With DFT-PBEsol, we obtain for tetragonal Al1 Li1 Se2 (#122) a bulk modulus of 39 GPa.